compound	symmetry	case	functional	remark	Eb to the dislocation (Eb > 0 attractive), EF at midgap, q_core = -1, q_bulk = +1 [eV]	binding energy to the dislocation in charge state +1 (positive = attractive) [eV]	binding energy to the dislocation in charge state -1 (positive = attractive) [eV]
silicon carbide	F-43m	interstitial F at the C core of the 30° Shockley partial, Burgers vector 1/6⟨112⟩, line along ⟨110⟩, glide plane (111), core structure: glide set, with its core atoms paired along the line, one defect per 12.3 Å of line	HSE06 on r2SCAN geometries	the same calculation in r2SCAN missed its lab check in Si	3.92	3.45	4.00